compound, symmetry, functional, density of states N(E) averaged over approximately EF ± 0.4 eV [states/eV per atom]
TaZrCN, P4/mmm, DFT (PBEsol), 0.324